crystal	space group	functional	plasma frequency [eV]	square root of the mean-square Fermi velocity [×10⁵ m/s]	product of electrical resistivity ρ and carrier mean free path λ [×10⁻¹⁶ Ω m²]	min. plasma freq. [eV]	maximum Drude plasma frequency [eV]	resistivity–mean free path product along the best axis [×10⁻¹⁶ Ω m²]
Sc8Zr	#42	r²SCAN	2.10	2.15	25.6	1.65	2.45	19.6